DFT results

zincblende beryllium monosulfide | GW (G0W0 from r2SCAN) | computed direct gap E$_{g}$,dir: 7.504 eV
Cu2Ga2Se3S [C2] | PET-OMat-S+D3(BJ) (machine-learned potential) (remark: without LO-TO splitting) | maximum zone-center phonon frequency (no LO-TO splitting): 326 cm⁻¹